Q: What does GGA-PBEsol give for LuBiTi2O6 (P4/mmm, No. 123)?
A: The density of states within about 0.2 eV of the Fermi energy is 0.588 states/eV per atom.

Task: estimate the DFT-LDA result for TaWCSi (R3m, No. 160) (ε_biax = -2% in the (0001) plane).
Answer: density of states within about 0.2 eV of the Fermi energy 0.755 states/eV per atom and mean Fermi speed 4.172 10⁵ m/s